{"formula": "NV⁻ center in diamond with Si at the back site under (+0.1, +0.1, 0)% strain (0.65% ¹³C, 6% ²⁹Si)", "xc": "r2SCAN hyperfine tensors", "nuclear memories per centre": 0.308}